Simulation summary

Li3AuO2 (No. 167) | MACE-MPA-0+D3(BJ) (machine-learned potential) | volume 11.2 Å³ per atom